Calculated properties

[vdW-DF2] Ta₄Pb₃CdO₁₄ in R3̄m, #166 (remark: doubtful: it includes the strain energy of another functional's geometry): excess enthalpy over a mechanical mixture of Fd3̄m Pb₂Ta₂O₇ and Fd3̄m Cd₂Ta₂O₇ = -26.96 meV/atom